Computed values

Compound & Case & Method & Remark & Result \\
\hline
a free-standing (101) film of 5 cation layers cut from polar orthorhombic (Pca21) ZrO2 & polar axis c, bare & r2SCAN+rVV10 & not checked against measurements; it may have no barrier to the lower form; only metastable & mean bond length of O bound to 2 cations (at the polarization's positive face) 2.04 Å; mean Bader charge of O bound to 2 cations (at the polarization's positive face) -1.32 e; mean bond length of O bound to 3 cations (at the polarization's positive face) 2.16 Å; mean Bader charge of O bound to 3 cations (at the polarization's positive face) -1.32 e \\
unsupported orthorhombic SnO2(100) film (α-PbO2 type, Pbcn, 3 cation layers) & indexed on a 4.7 × 5.7 × 5.2 Å cell, bare & r2SCAN+rVV10 & not checked against measurements & mean bond length of O bound to 2 cations (at the surface) 1.98 Å; mean Bader charge of O bound to 2 cations (at the surface) -1.15 e; mean bond length of O bound to 3 cations (at the surface) 2.06 Å; mean Bader charge of O bound to 3 cations (at the surface) -1.29 e \\